DFT results

Task: estimate the DFT-r2SCAN result for Sr₂BiFeO₅ in Cmc2₁.
Answer: lowest spin-wave speed c_min 0.09 km s⁻¹

Q: What does DFT-r2SCAN give for Cu₂MgO₃ in Pmmn?
A: The lowest spin-wave speed c_min is 29 km s⁻¹.